DFT results

Compound; Method; Remark; ΔE_ads from the free atom (negative = exothermic) [eV]
single adsorbed Ir atom on Ir(111) surface-alloyed with Cu to 25% of the top layer; GGA-PBEsol; "the same calculation in r2SCAN+rVV10 missed its lab check on metal adatoms; the added element's arrangement is assumed"; -6.708
single adsorbed manganese atom on bare (0001)-oriented theta-TaN terminated by its tantalum plane; RPBE; the same calculation in r2SCAN+rVV10 missed its lab check on metal adatoms; -3.038
one Ni atom adsorbed on two epitaxial Ni monolayers constrained to the in-plane lattice of their Cu(111) substrate; RPBE; "the same calculation in r2SCAN+rVV10 missed its lab check on metal adatoms; the added element's arrangement is assumed"; -3.177
single Ta adatom on the Pt(111) surface; GGA-PBEsol; the same calculation in r2SCAN+rVV10 missed its lab check on metal adatoms; -8.718